solid Mg(tmeda)(hfac)2 (molecular crystal in the C2/c structure, primitive cell of 2 formula units) was studied in rev-vdW-DF2, where its lowest optical phonon frequency at Γ equals 15 cm^-1.